r2SCAN gives AgCrP2S6 (silver chromium thiophosphate) (P-31c) a bulk modulus B of 24 GPa.

r2SCAN predicts that vaterite-type ytterbium orthoborate (C2/c) has a bulk modulus B of 179 GPa.

r2SCAN+rVV10 gives CdAlBiTe (R3m) a bulk modulus B of 44 GPa.

r2SCAN+U predicts that LuCuO2 (R-3m) has a bulk modulus B of 134 GPa.

r2SCAN predicts that LiAl5S8 (P4_332) has a bulk modulus B of 91 GPa.

r2SCAN+rVV10 predicts that CdTiSnSe4Br2 (P3m1) has a bulk modulus B of 30 GPa.

r2SCAN gives CsY4BiTe4 (R3m) a bulk modulus B of 44 GPa.

r2SCAN gives TiW7C (P4/mmm) a bulk modulus B of 302 GPa.